r2SCAN+rVV10 gives LiLa₂FeO₆ in #148 (biaxially strained by -3% in the (11-20) plane) (remark: not the ground state; doubtful) a hole effective mass (harmonic mean over directions) of 1.133 m0.
r2SCAN meta-GGA predicts that Hf₃SnO₈ in #65 (remark: doubtful) has a hole effective mass (harmonic mean over directions) of 0.857 m0.
TASK predicts that SnS₂ in #166 (under 2 GPa) has a hole effective mass (harmonic mean over directions) of 0.620 m0.
BEEF-vdW gives GaBN₂ in #187 (remark: doubtful: it relaxed to a cell whose proportions differ from the given one's by over 8%) a hole effective mass (harmonic mean over directions) of 0.532 m0, a shear modulus (VRH average) of 15.23 GPa, a Young's modulus (Voigt–Reuss–Hill average) of 42.75 GPa, an elastic modulus C11 of 325.0 GPa and an elastic modulus C12 of 282.4 GPa.